DFT results

| Compound | Theory | Remark | Reaction energy (each species adsorbed separately) [eV] |
|---|---|---|---|
| reaction CoCp2* → Co(cyclo[CCHCHCHCH])(Cp)* + H* on Al/Co-terminated CoAl(110) | RPBE//rev-vdW-DF2 | this method puts whole depositions too far uphill; the program warned about an electronic state; may include the slab's own magnetism | -1.45 |